ordered Sc0.25Ga0.25Al0.5N (Pm, no. 6), neutral vacant N site (next to 1 Al, 2 Ga and 1 Sc), cell size N_atoms = 32 by HSE06 hybrid DFT → calculated widest gap near the Fermi level 1.509 eV, calculated gap between filled and empty levels 0.836 eV, net spin moment of the cell 0.999 μB, largest spin moment on one atom 0.166 μB